First-principles data

one O atom filling a single Ir vacancy 3.5 Å beneath the Si-terminated (011) facet of IrSi, lattice parameters b < a < c, O moves off the lattice site on relaxation by BEEF-vdW on rescaled rev-vdW-DF2 geometries (remark: the same calculation in rev-vdW-DF2 missed its lab check on pure metals) -> substitution energy (O taken from gaseous H2O minus H2, Ir returned to solid Ir) 2.10 eV
amorphous In-Ga-Zn oxide (In:Ga:Zn = 10:1:1), O atom (neighbours Zn at 1.94 Å (which has 4 O), In at 2.05 Å (5 O), In at 2.12 Å (6 O); 3.88 Å from the defect) at an O vacancy holding one H (charge -1; as H on metal; the missing O was bonded to 4 In; nearest metals In at 2.2 Å, In at 2.2 Å, In at 2.2 Å, In at 2.3 Å and In at 3.6 Å) by LAK ΔSCF on r2SCAN geometries (remark: not checked against measurements; a learned potential made the glass; it may ionize in a larger cell; metals trap two of the electrons, and in HSE06 such forms are almost never as stable as charge +1; without the cell's charged background, about 0.2 eV higher per unit of positive charge) -> core-level O 1s binding-energy shift (relative to its element's mean in the defect-free film) -0.80 eV
gas-phase ion-pair formation e⁻ + ZrF4(PMe3) → ZrF4⁻ + PMe3⁺ + e⁻ by B2GP-PLYP-D3(BJ)//ωB97X-D3(BJ) (remark: not checked against measurements) -> thermochemical threshold energy at 0 K 8.09 eV
gas-phase reaction SeCl2 + H2O → SeCl(OH) + HCl by transition-state theory on ωB97M(2)//PBE0-D3(BJ) (remark: not checked against measurements; the barrier from the reactants' complex may be much higher) -> log10 of the rate per molecule in s⁻¹ under 100 Pa of the co-reactant (200 °C) -7.3, log10 of the rate per molecule in s⁻¹ under 100 Pa of the co-reactant (300 °C) -5.6, log10 of the rate per molecule in s⁻¹ under 100 Pa of the co-reactant (400 °C) -4.4